Computed values

Task: estimate the MACE-MPA-0+D3(BJ) (machine-learned potential) result for Na$_{2}$PtS$_{2}$ in Immm.
Answer: lowest optical phonon at the zone centre (negative if imaginary) 83.55 cm⁻¹

Task: estimate the DFT (r2SCAN) result for PtAg3 in Pm-3m (+2% biaxial strain in the (111) plane, other dimensions held).
Answer: lowest optical phonon at the zone centre (negative if imaginary) 98.70 cm⁻¹

Q: What does DFT (PBEsol) give for Mg$_{2}$HgZn$_{3}$S$_{6}$ in P3m1?
A: The lowest optical phonon at the zone centre (negative if imaginary) is 25.54 cm⁻¹.

Q: What does DFT (r2SCAN) give for inverse perovskite La$_{3}$InO (+1.5% axial strain in the [110] direction)?
A: The lowest optical phonon at the zone centre (negative if imaginary) is 80.84 cm⁻¹.

Q: What does DFT (PBEsol) give for CsBC in P$\bar{6}$m2?
A: The lowest optical phonon at the zone centre (negative if imaginary) is 122.8 cm⁻¹.

Q: What does DFT (PBEsol) give for Hf$_{2}$RhAg$_{3}$ in P4mm?
A: The lowest optical phonon at the zone centre (negative if imaginary) is 78.16 cm⁻¹.

Q: What does HSE06+D3(BJ) give for 2H-TaS$_{2}$ in P6$_{3}$/mmc (biaxially strained by -3% in the (0001) plane)?
A: The lowest optical phonon at the zone centre (negative if imaginary) is 36.59 cm⁻¹.

Task: estimate the N12 result for ZnSc2InN in P4/mmm.
Answer: lowest optical phonon at the zone centre (negative if imaginary) 54.09 cm⁻¹

Q: What does PET-MAD-S 1.6 (machine-learned potential) give for Li$_{2}$SnS$_{3}$ in Imm2?
A: The lowest optical phonon at the zone centre (negative if imaginary) is 90.67 cm⁻¹, the mean lattice thermal conductivity at 300 K is 9.439 W/(m K) and the mean lattice thermal conductivity at 300 K with a single isotope of each element is 9.788 W/(m K).

Task: estimate the DFT-LDA result for ZnBr$_{2}$ in P$\bar{3}$m1.
Answer: lowest optical phonon at the zone centre (negative if imaginary) 83.04 cm⁻¹

Task: estimate the hybrid DFT (HSE06) result for FeAu$_{2}$Cu in P4/mmm.
Answer: lowest optical phonon at the zone centre (negative if imaginary) 29.90 cm⁻¹

Q: What does PET-OMat-S (machine-learned potential) give for SrMgCo$_{2}$Si$_{2}$ in P$\bar{3}$m1?
A: The lowest optical phonon at the zone centre (negative if imaginary) is 105.5 cm⁻¹.

Task: estimate the DFT (r2SCAN) result for Mg3SnTe4 in I-42m.
Answer: lowest optical phonon at the zone centre (negative if imaginary) 37.15 cm⁻¹

Q: What does DFT (r2SCAN) give for PNO in P3$_{2}$?
A: The lowest optical phonon at the zone centre (negative if imaginary) is 169.0 cm⁻¹, the mean lattice thermal conductivity at 300 K is 17.25 W/(m K), the lattice thermal conductivity across the c axis at 300 K is 12.98 W/(m K), the lattice thermal conductivity along the c axis at 300 K is 25.80 W/(m K) and the mean lattice thermal conductivity at 300 K with a single isotope of each element is 17.27 W/(m K).

Q: What does SevenNet-0 (machine-learned potential) give for wolframite NiWO$_{4}$ (biaxially strained by -2% in the (001) plane) (remark: not the ground state)?
A: The lowest optical phonon at the zone centre (negative if imaginary) is 94.06 cm⁻¹.

Task: estimate the hybrid DFT (HSE06) result for LaIr$_{5}$Al$_{2}$ in I4/mmm (keeping the LaPt$_{5}$Al$_{2}$ lattice).
Answer: lowest optical phonon at the zone centre (negative if imaginary) -31.12 cm⁻¹

Q: What does DFT (PBEsol) give for Nb$_{3}$VC$_{2}$Si$_{2}$ in Pm?
A: The lowest optical phonon at the zone centre (negative if imaginary) is 161.6 cm⁻¹, the electron-phonon coupling constant λ is 0.492 and the electrons' mean free path at 300 K is 5.011 nm.

Task: estimate the HISS result for RuPdNi2 in P4/mmm (on the lattice of MnPdNi2) (remark: doubtful: the cells may be in different spin or electronic states, so their differences needn't come from the stated change).
Answer: lowest optical phonon at the zone centre (negative if imaginary) 128.8 cm⁻¹

Q: What does DFT (r2SCAN) give for Hf$_{3}$FeRh$_{2}$ in P4/mmm?
A: The lowest optical phonon at the zone centre (negative if imaginary) is 64.03 cm⁻¹.

Task: estimate the DFT (r2SCAN) result for LaYMo$_{2}$N$_{6}$ in Amm2.
Answer: lowest optical phonon at the zone centre (negative if imaginary) 85.81 cm⁻¹, mean electronic relative permittivity 8.485 and long-wavelength refractive index (mean over directions) 2.913

Q: What does DFT (PBEsol) give for SrTa$_{2}$O$_{6}$ in C2/m (+1.2% shear deformation between [100] and [010])?
A: The lowest optical phonon at the zone centre (negative if imaginary) is 102.4 cm⁻¹, the mean electronic relative permittivity is 3.894 and the long-wavelength refractive index (mean over directions) is 1.973.

Task: estimate the DFT (PBEsol) result for wurtzite MgTe in P63mc (at 4 GPa).
Answer: lowest optical phonon at the zone centre (negative if imaginary) 23.66 cm⁻¹, mean lattice thermal conductivity at 300 K 1.962 W/(m K), lattice thermal conductivity across the c axis at 300 K 1.805 W/(m K), lattice thermal conductivity along the c axis at 300 K 2.277 W/(m K) and mean lattice thermal conductivity at 300 K with a single isotope of each element 1.986 W/(m K)

Task: estimate the rVV10 result for NbBS in R-3m (on the lattice of NbBSe).
Answer: lowest optical phonon at the zone centre (negative if imaginary) 126.5 cm⁻¹

Q: What does MACE-MPA-0 (machine-learned potential) give for LaPdGa3 in I4mm?
A: The lowest optical phonon at the zone centre (negative if imaginary) is 70.12 cm⁻¹.